Calculated properties

Fe3O4(100) (Fd-3m) on top of CrN(100) (Fm-3m) by r2SCAN+rVV10 -> minimum interfacial distance 2.02 Å, dipole-induced potential shift at the interface 0.857 eV
I41md NbAs(101) on C2/m BaBiO3(10-1) by r2SCAN+rVV10 -> minimum interfacial distance 1.81 Å, dipole-induced potential shift at the interface 0.0124 eV
Fm-3m Ag(111) on I41/a SrWO4(112) by r2SCAN+rVV10 -> minimum interfacial distance 2.31 Å, dipole-induced potential shift at the interface 0.464 eV
P63/mmc Ti(0001) on P-3m1 Nd2O2S(0001) by r2SCAN+rVV10 -> minimum interfacial distance 1.93 Å, dipole-induced potential shift at the interface 2.19 eV
Ru7B3(11-20) (P63mc) on top of LiC(101) (Immm) by r2SCAN+rVV10 -> minimum interfacial distance 1.95 Å, dipole-induced potential shift at the interface 1.91 eV
P6/mmm NdGa2(10-12) on Fm-3m CrN(100) by r2SCAN+rVV10 -> minimum interfacial distance 1.97 Å, dipole-induced potential shift at the interface 0.669 eV
TiAl(110) (P4/mmm) on top of LaAlO3(110) (Pm-3m) by r2SCAN+rVV10 -> minimum interfacial distance 1.89 Å, dipole-induced potential shift at the interface 0.748 eV
Ni3Se2(01-12) (R32) on top of InTaO4(110) (P2/c) by r2SCAN+rVV10 -> minimum interfacial distance 1.88 Å, dipole-induced potential shift at the interface 0.0158 eV